DFT results

1T-PtSSe, nanosheet, 1 layer by PBE+D3(BJ) -> cleavage energy Ecl 0.7 J/m2
ScGaAl2P4 (P4/mmm), (1 1 0) facet, 10.3 Å film by DFT (LDA) (remark: doubtful: it includes the strain energy of another functional's geometry) -> surface energy 0.7 J/m2
Ge2SiC (R3m), (11-20) facet, 5.3 Å film by rSCAN (remark: doubtful: it includes the strain energy of another functional's geometry) -> surface energy 0.9 J/m2
4H-SnS2 (P6_3mc), nanosheet, 2 layers by PBEsol+D3(BJ) -> CBM depth below vacuum 5.4 eV; vs experimental value: SnS2 (P-3m1): electron affinity = 4.16 eV (single crystal, 300 K, slight surface contamination, possible band bending, XPS and IPES)
LaYAl2O6 (Imm2), substitutional Sr on the La site, 1 in 4 by AM05 (remark: doubtful: it includes the strain energy of another functional's geometry) -> substitution energy E_sub 3.8 eV
HfSnO4 (P21/c) by DFT-r2SCAN -> a-axis length 5.777 angstrom, lattice parameter b 4.790 angstrom, unit-cell edge length c 5.762 angstrom, D_calc 8.128 g/cm³, average distance from each atom to its closest neighbor 2.064 angstrom, angle β between the conventional lattice vectors a and c 112.2 degrees
WMo (P2_1/m), (0 0 1) facet, 15.4 Å film by DFT-PBEsol -> average distance from each atom to its closest neighbor 2.627 angstrom, z_max − z_min of the slab's atomic positions 13.73 angstrom, shortest interatomic distance 2.501 angstrom
MAX-phase Ti2CGe, substitutional vanadium on the Ti site, 1 in 16 by PET-OMAD-S (machine-learned potential) -> substitution energy E_sub 0.7 eV
AlNi (R-3m) by DFT-PBE -> N(E) within ~0.4 eV of EF 0.504 states/eV per atom
Li2PtH4 (I4/mmm), neutral H vacancy defect, 28-atom cell by LAK -> total spin moment per cell 1 μ_B, highest spin magnetic moment among all atomic sites 0.328 μ_B
Bi3SbTe6 (Pm) by DFT (LDA) (remark: doubtful: it includes the strain energy of another functional's geometry) -> formation energy -0.2 eV atom⁻¹
Th2AsP (P4/mmm) by DFT-r2SCAN -> D_calc 10.09 g/cm³, average distance from each atom to its closest neighbor 3.123 angstrom, mean separation ⟨d⟩ between phosphorus and its 8 closest neighbors 3.123 angstrom, mean separation ⟨d⟩ between arsenic and its 8 closest neighbors 3.123 angstrom
cubic GaP, (1 1 0) facet, 11.7 Å film by DFT-PBEsol -> surface energy 0.9 J/m2; vs experimental value: surface energy = 1.9 J/m² (zinc-blende, (110) face)
C, F substituting for C in a sheet, 1 in 32 by DFT-PBE (remark: doubtful) -> total spin moment per cell 0.333 μ_B, highest spin magnetic moment among all atomic sites 0.038 μ_B
NaInTe2 (I4/mcm), (1 0 1) facet, 8.1 Å film by PBE0@PBE -> CBM depth below vacuum 3.3 eV
Hf2Au (I4/mmm), under -0.75% of biaxial strain in the (001) plane by DFT-PBE -> N(E) within ~0.4 eV of EF 0.475 states/eV per atom